DFT results

[r²SCAN+rVV10 with HSE06 band edges] palladium thiophosphate (Pd3P2S8) (P-3m1, trigonal), As at the S position (As_S), site multiplicity 6, Wyckoff letter i, coordinates 0.18, 0.82, 0.19: unpaired electrons (charge +1) = 0.00, unpaired electrons (charge 0) = 1, unpaired electrons (charge -1) = 0.00
[r²SCAN with HSE06 band edges] Ba2GeO4 (P21/c), K on Ba's site, site 4e at 0.32 0.66 0.58: unpaired electrons (charge +1) = 0.00, unpaired electrons (charge 0) = 1, unpaired electrons (charge -1) = 0.00